Simulation summary

clean (110)-oriented RuAl surface, surface Ru atom (bonded to 6 Al and 4 Ru, and to Cl of the adsorbate; level with the adsorbate-free surface's top heavy atom; one of 3 alike) beside reacted SiCl4 (split into Cl2Si (on Ru) and 2 × Cl (on Al and Ru)), surface coverage 1.00 nm⁻²; r²SCAN ΔSCF on r²SCAN+rVV10 geometries (remark: its lab check passed, but had no case like this; other products may be lower); ΔEB(Ru 3d5/2) relative to the substrate line: -0.03 eV; Ru 3d5/2 CLS in the initial-state approximation, relative to the substrate peak: 0.09 eV; final-state term of ΔEB(Ru 3d5/2) relative to the substrate peak: -0.12 eV